First-principles data

crystal & symmetry & method & WMo3–WTa3 mixing energy (Fm-3m endmembers as reference) [meV per atom] \\
\hline
MoTa5W2 & P4/mmm & PET-OMat-S (machine-learned potential) & -63.20 \\